[PET-OMat-S (machine-learned potential)] Ta2Ge [#140]: formation energy = -0.27 eV per atom
[WC] W2RuNi2Si4 [P3m1] (remark: doubtful: it includes the strain energy of another functional's geometry): formation energy = -0.11 eV per atom
[LDA] NaCdSbS3 [#15] (remark: doubtful: it includes the strain energy of another functional's geometry): formation energy = -0.73 eV per atom
[PBEsol] K2AcBiTe4 [P2/m]: formation energy = -1.01 eV per atom
[HSE06] V5Au [Cmmm] (remark: doubtful: it includes the strain energy of another functional's geometry): formation energy = -0.05 eV per atom
[PET-OMAD-S (machine-learned potential)] Sc3RhGa2 [#123]: formation energy = -0.76 eV per atom
[TM] KMo2O2Cl7 [#15] (remark: doubtful: it includes the strain energy of another functional's geometry): formation energy = -1.42 eV per atom
[PBEsol+D3] Mg2Ga4SnGeN8 [Amm2] (remark: doubtful: it includes the strain energy of another functional's geometry): formation energy = -0.53 eV per atom
[PET-OMat-S+D3(BJ) (machine-learned potential)] Al5P2Sb3 [#160]: formation energy = -0.19 eV per atom
[PET-OMat-S (machine-learned potential)] Zr3Fe [#123]: formation energy = -0.07 eV per atom
[PET-MAD-S 1.6 (machine-learned potential)] BaN3Cl [P21/m]: formation energy = -1.13 eV per atom
[BLYP] Ba2CaNi3Sn3Ge6 [#42] (remark: doubtful: it includes the strain energy of another functional's geometry): formation energy = -0.28 eV per atom
[SevenNet-l3i5 (machine-learned potential)] RhPdZnGa [P4mm]: formation energy = -0.58 eV per atom
[PBEsol] NbRh2Al3 [#123]: formation energy = -0.82 eV per atom
[r²SCAN+D4] Cd5Se2Te3 [#44] (remark: doubtful: it includes the strain energy of another functional's geometry): formation energy = -0.61 eV per atom
[PBEsol] LaY2Sc2 [#127]: formation energy = 0.09 eV per atom
[r2SCAN] MnRe3Al2 [#38]: formation energy = -0.20 eV per atom
[SevenNet-0 (machine-learned potential)] Mn2Fe3Pd3Ni2 [#99] (remark: not the ground state; doubtful: it relaxed to a cell whose proportions differ from the given one's by over 8%): formation energy = 0.01 eV per atom
[PET-OMat-S (machine-learned potential)] KNaPuCl6 [#8]: formation energy = -2.02 eV per atom
[r²SCAN+rVV10] AuCoS2 [P63/mmc] (remark: doubtful: it includes the strain energy of another functional's geometry): formation energy = -0.50 eV per atom
[HSE06] Ti2Pt2S5O3 [#8] (remark: doubtful: it includes the strain energy of another functional's geometry): formation energy = -1.11 eV per atom
[AM05] Cd5ZnS5Se [#8] (remark: doubtful: it includes the strain energy of another functional's geometry): formation energy = -0.59 eV per atom
[PBEsol] Rb2Li2PbO4 [#12]: formation energy = -1.47 eV per atom
[r²SCAN+D3(BJ)+SOC] CaPdAuAg [#119] (remark: doubtful: it includes the strain energy of another functional's geometry): formation energy = -0.49 eV per atom